Computed values

r2SCAN+rVV10 run on a 2-atom Ag cluster on bare C54-TiSi2(001), lowest form found, including any reaction with the surface (remark: may include a change of the surface itself; it reacts with the surface, and a lower structure may well be missing; the thin slab distorts; the surface is metastable, as it has a lower form) finished: minimum Ag–Ag distance within the cluster = 2.87 Å, shortest interatomic distance to Si in the surface = 2.46 Å, overall charge state of the cluster from Bader charge analysis = -0.66 e, cluster-projected net spin moment, Hirshfeld scheme = 0.0 Bohr magnetons, cluster–substrate binding energy excluding the relaxation of the detached cluster (positive = bound) = 4.07 eV